Calculated properties

Compound, Symmetry, Functional, Result
monoclinic MgSO3, P21/c, r2SCAN, conduction-band density-of-states effective mass 5.9 m_e; 300 K effective density of conduction-band states NC 3.6e+20 cm^-3; energy separation between the two lowest conduction bands 0.00 eV; mh 3.9 m_e; density-of-states mass md* for holes 5.1 m_e; effective DOS Nv (T = 300 K) 2.9e+20 cm^-3
tetragonal Rb3Cr(O2)4, I-42m, r2SCAN, μ0M 0.061 T